Task: estimate the r2SCAN+rVV10 result for tetragonal ZnP2(001) grown on cubic MgS(100).
Answer: work of separation 0.491 J/m², shortest distance across 2.69 Å and interface dipole 0.443 eV

Task: estimate the r2SCAN+rVV10 result for body-centered tetragonal In(110) grown on cubic LaMg2(100), coincidence cell 4.
Answer: work of separation 2.39 J/m², shortest distance across 2.91 Å and contact potential 1.24 eV

Task: estimate the r2SCAN+rVV10 result for X1-La2SiO5(10-1) grown on orthorhombic Ag3AsS4(010).
Answer: work of separation 0.472 J/m², shortest distance across 2.22 Å and interface dipole -0.593 eV

Q: What does r2SCAN+rVV10 give for bcc Na(110) grown on trigonal CaMg2Bi2(0001) (remark: this method failed a lab check: work of separation)?
A: The work of separation is 0.557 J/m².

Task: estimate the r2SCAN+rVV10 result for Pna21 MgSiN2(010) on R-3m Sb2Te2Se(0001).
Answer: work of separation 0.392 J/m², shortest distance across 2.99 Å and interface dipole 0.125 eV

Q: What does r2SCAN+rVV10 give for rock-salt NdN(100) grown on monoclinic TaON(100)?
A: The work of separation is 1.53 J/m², the shortest distance across is 2.51 Å and the interface dipole is -1.42 eV.

Task: estimate the r2SCAN+rVV10 result for trigonal CaO2H2(0001) grown on cubic PbSe(100).
Answer: work of separation 0.376 J/m², shortest distance across 2.45 Å and interface dipole -1.06 eV

Q: What does r2SCAN+rVV10 give for orthorhombic Y4C5(010) grown on orthorhombic Ag3PSe4(110) (remark: this method failed a lab check: work of separation)?
A: The work of separation is 2.52 J/m².

Task: estimate the r2SCAN+rVV10 result for rhombohedral Ca2Pt3O8(0001) grown on SiC(111)B [F-43m].
Answer: work of separation 1.99 J/m², shortest distance across 1.95 Å and interface dipole -4.15 eV

Task: estimate the r2SCAN+rVV10 result for orthorhombic Zr3AlN(001) grown on rhombohedral MgCN2(01-12) (remark: this method failed a lab check: work of separation).
Answer: work of separation 1.14 J/m²

Q: What does r2SCAN+rVV10 give for cubic NaBr(110) grown on tetragonal CuInSe2(110)?
A: The work of separation is 0.579 J/m², the shortest distance across is 2.74 Å and the interface dipole is -1.07 eV.

Q: What does r2SCAN+rVV10 give for P63/mmc Re(10-10) on P42/mnm TiO2(101) (remark: this method failed a lab check: work of separation)?
A: The work of separation is 2.50 J/m².

Q: What does r2SCAN+rVV10 give for cubic CdTe(110) grown on cubic Si(110)?
A: The work of separation is 1.30 J/m², the shortest distance across is 2.48 Å and the interface dipole is -0.691 eV.

Task: estimate the r2SCAN+rVV10 result for trigonal BaSb2O6(10-11) grown on monoclinic Ta2O5(100).
Answer: work of separation 1.26 J/m², shortest distance across 2.01 Å and interface dipole -0.897 eV

Task: estimate the r2SCAN+rVV10 result for trigonal MgI2(0001) grown on cubic SrF2(111).
Answer: work of separation 0.236 J/m², shortest distance across 3.67 Å and interface dipole -0.137 eV

Q: What does r2SCAN+rVV10 give for tetragonal Mo5Si3(101) grown on monoclinic MoO2(100), coincidence cell 2?
A: The work of separation is 2.48 J/m², the shortest distance across is 1.74 Å and the contact potential is 0.183 eV.

Q: What does r2SCAN+rVV10 give for rhombohedral AgScO2(01-12) grown on tetragonal SnO2(100), coincidence cell 2?
A: The work of separation is 1.20 J/m², the shortest distance across is 2.07 Å and the interface dipole is -1.48 eV.

Q: What does r2SCAN+rVV10 give for Fm-3m HfN(100) on Pnma Mg2SiO4(100) (remark: this method failed a lab check: work of separation)?
A: The work of separation is 0.966 J/m².

Q: What does r2SCAN+rVV10 give for cubic RuAl(110) grown on cubic TiC(100), coincidence cell 2?
A: The work of separation is 3.51 J/m², the shortest distance across is 2.14 Å and the contact potential is 0.182 eV.

Task: estimate the r2SCAN+rVV10 result for Fm-3m ThP(100) on P63/mmc Mg(0001).
Answer: work of separation 1.06 J/m², shortest distance across 2.69 Å and contact potential -0.962 eV

Task: estimate the r2SCAN+rVV10 result for cubic GaAs(110) grown on rhombohedral KLuS2(10-14).
Answer: work of separation 0.523 J/m², shortest distance across 2.42 Å and interface dipole 1.28 eV

Q: What does r2SCAN+rVV10 give for cubic TaC(100) grown on fcc Ni(100)?
A: The work of separation is 3.39 J/m², the shortest distance across is 1.93 Å and the contact potential is -1.53 eV.

Q: What does r2SCAN+rVV10 give for rhombohedral RbLaS2(10-14) grown on anti-Ruddlesden-Popper Ca4P2O(001)?
A: The work of separation is 1.22 J/m², the shortest distance across is 2.71 Å and the interface dipole is -0.181 eV.

Task: estimate the r2SCAN+rVV10 result for cubic Fe4N(100) grown on hexagonal Nb5N6(10-10), coincidence cell 2.
Answer: work of separation 4.52 J/m², shortest distance across 1.94 Å and contact potential 1.10 eV

Q: What does r2SCAN+rVV10 give for hexagonal LiO(0001) grown on tetragonal CdGeAs2(100)?
A: The work of separation is 0.636 J/m², the shortest distance across is 2.34 Å and the interface dipole is -1.29 eV.

Q: What does r2SCAN+rVV10 give for orthorhombic Ca3GeO(110) grown on hexagonal MoSe2(0001)?
A: The work of separation is 0.679 J/m², the shortest distance across is 2.72 Å and the interface dipole is -1.57 eV.

Q: What does r2SCAN+rVV10 give for Ibam V6Si5(010) on P63/mmc Ti(10-10)?
A: The work of separation is 4.78 J/m², the shortest distance across is 2.46 Å and the contact potential is 0.868 eV.

Task: estimate the r2SCAN+rVV10 result for rhombohedral Ca2AsI(10-14) grown on cubic GaN(100).
Answer: work of separation 1.90 J/m², shortest distance across 2.27 Å and interface dipole 0.509 eV

Q: What does r2SCAN+rVV10 give for cubic MgPd(110) grown on cubic Ir(110)?
A: The work of separation is 3.65 J/m², the shortest distance across is 2.58 Å and the contact potential is -0.873 eV.

Task: estimate the r2SCAN+rVV10 result for the YF3(111) (β-YF3 type)/Cu(001) interface (remark: this method failed a lab check: a work of adhesion's change between two substrates).
Answer: work of separation 0.590 J/m², work of adhesion (at most twice the metal's surface energy) 0.590 J/m² and contact angle 135 degrees

Q: What does r2SCAN+rVV10 give for TaN(10-11) [P-6m2] grown on β-ZrMo2O8(001) (remark: this method failed a lab check: work of separation)?
A: The work of separation is 3.57 J/m².

Q: What does r2SCAN+rVV10 give for P-3m1 Nd2O2S(0001) on F-43m GaAs(111)B?
A: The work of separation is 1.02 J/m², the shortest distance across is 1.82 Å and the interface dipole is -0.772 eV.